Bi-doped diamond (Fd-3m) with [Bi] = 2.8×10²¹ cm⁻³ (1.56 at.% on C sites), periodic neutral impurities, r2SCAN lattice of the undoped host, spin-orbit coupling neglected by HSE06 on r2SCAN geometries (remark: not checked against measurements) → mean energy of the Bi s level in the conduction band (above the valence band edge) 5.14 eV, bottom of the Bi s level in the conduction band (above the valence band edge) 5.12 eV, top of the Bi s level in the conduction band (above the valence band edge) 5.15 eV, filling of the Bi s level in the conduction band 0.0 %, share on Bi of the Bi s level in the conduction band 35 %